Q: What does optB86b-vdW give for Nb3Ir (Pm-3n)?
A: The near-Fermi-level density of states (DOS, window half-width ≈ 0.4 eV) is 0.779 states/eV per atom.